DFT results

When tetragonal iron(II) oxide in I-4m2 (start: HSE06) is calculated with G0W0 from HSE06, the G0W0 quasiparticle band gap with an HSE06 starting point is 1.67 eV, the smallest same-spin direct gap from G0W0 on top of HSE06 is 1.95 eV, the energy separation between spin-up and spin-down conduction band minima from one-shot GW on HSE06 is 0.00 eV and the exchange splitting of the valence band maximum from G0W0 on top of HSE06 is 0.00 eV.
We ran G0W0 from HSE06 on orthorhombic CdMn2O3 in Imm2 (start: HSE06) and found that its G0W0 quasiparticle band gap with an HSE06 starting point is 1.56 eV, its smallest same-spin direct gap from G0W0 on top of HSE06 is 1.56 eV, its energy separation between spin-up and spin-down conduction band minima from one-shot GW on HSE06 is 0.00 eV and its exchange splitting of the valence band maximum from G0W0 on top of HSE06 is 0.00 eV.
When RbLiMnO2 in I-4m2 (start: HSE06) is calculated with G0W0 from HSE06, the G0W0 quasiparticle band gap with an HSE06 starting point is 3.41 eV, the smallest same-spin direct gap from G0W0 on top of HSE06 is 3.64 eV, the energy separation between spin-up and spin-down conduction band minima from one-shot GW on HSE06 is 0.00 eV and the exchange splitting of the valence band maximum from G0W0 on top of HSE06 is 0.00 eV.